DFT results

Q: What does r2SCAN ΔSCF on r2SCAN+rVV10 geometries give for a surface O atom (bonded to Si, and to Sb of the adsorbate; 0.4 Å below the adsorbate-free surface's top heavy atom) beside the adsorbed product of the step O-H* + SbCl3 → O-SbCl2* + HCl on α-cristobalite SiO2(101) slab with single (Q3) silanols at a coverage of 4.9 nm⁻² (adsorbate coverage of 0.61 per nm²) (remark: its lab check passed, but had no case like this; the product may have lower forms; less sure, as electrons probably drifted into a level that the hole pulls down)?
A: The core-level O 1s binding energy (from the vacuum level of the adsorbate-free surface, calibrated to one measured line) is 537.07 eV, the core-level O 1s binding-energy shift (relative to the substrate's own line) is -0.91 eV and the final-state (screening) part of the O 1s shift (relative to the substrate's own line) is -0.65 eV.

Q: What does r2SCAN ΔSCF on r2SCAN+rVV10 geometries give for a surface O atom (bonded to 3 Hf, and to Hf of the adsorbate; 1.1 Å below the adsorbate-free surface's top heavy atom) beside intact adsorbed Hf(OtBu)4 on monoclinic HfO2(-111) hydroxylated to 2.3 bridged and 2.3 terminal OH groups/nm² (adsorbate coverage of 0.57 per nm²) (remark: its lab check passed, but had no case like this)?
A: The core-level O 1s binding energy (from the vacuum level of the adsorbate-free surface, calibrated to one measured line) is 535.11 eV, the core-level O 1s binding-energy shift (relative to the substrate's own line) is -0.09 eV, the initial-state part of the O 1s shift (relative to the substrate's own line) is -0.11 eV and the final-state (screening) part of the O 1s shift (relative to the substrate's own line) is 0.02 eV.

Task: estimate the PBEsol ΔSCF on r2SCAN+rVV10 geometries result for an O atom (bonded to C, and to Ti of the surface) of intact adsorbed MeCHO on hydroxylated anatase TiO2(001), with 4.7 terminal OH per nm² (coverage 0.78 per nm²) (remark: the real surface's full reconstruction is left out; at best metastable, as a reacted form is lower; less sure, as electrons probably drifted into a level that the hole pulls down).
Answer: core-level O 1s binding energy (from the vacuum level of the adsorbate-free surface, calibrated to one measured line) 538.34 eV and core-level O 1s binding-energy shift (relative to the substrate's own line) 2.65 eV

Q: What does PBEsol ΔSCF on r2SCAN+rVV10 geometries give for a surface O atom (bonded to 2 H and Al; donating 2 H bonds to O; 0.3 Å below the adsorbate-free surface's top heavy atom) beside intact adsorbed acetylacetone (enol) on hydroxylated α-Al2O3(0001) (5.1 terminal OH/nm², 5.1 bridging OH/nm²) (adsorbate coverage of 0.73 per nm²) (remark: a bond of the surface opens)?
A: The core-level O 1s binding energy (from the vacuum level of the adsorbate-free surface, calibrated to one measured line) is 539.05 eV and the core-level O 1s binding-energy shift (relative to the substrate's own line) is 2.54 eV.